First-principles data

formula & space group & system & functional & result \\
\hline
ZnInGaO4 & R3m & N on O's site, ordered model, (3 Ga + 1 Zn)-coordinated O site, neutral, 1 unpaired electron & r2SCAN & distance from N to Ga (the 3 nearest Ga) 1.93 Å; stretching force constant between N and Ga (the 3 nearest Ga) 10.0 eV/Å²; distance from N to Zn (the nearest Zn) 2.52 Å; stretching force constant between N and Zn (the nearest Zn) -0.8 eV/Å² \\
gallium arsenide & - & N(As), neutral & HSE06 & distance from N to Ga (the 4 nearest Ga) 2.08 Å; stretching force constant between N and Ga (the 4 nearest Ga) 3.6 eV/Å² \\
gallium nitride & - & - & PBEsol & distance from N to Ga (the 4 nearest Ga) 1.95 Å; stretching force constant between N and Ga (the 4 nearest Ga) 7.9 eV/Å² \\